r²SCAN+rVV10 gives SiCl4/Si(111)-(2×2) adatom/rest-atom reconstruction (bare) (associative (non-dissociative) adsorption at 0.65 nm⁻²) (remark: at best metastable, as a reacted form is lower in r2SCAN+rVV10) a shortest nonbonded distance from adsorbate Cl to surface Si of 3.78 Å and a largest change in Si-Cl bond length on adsorption of 0.004 Å.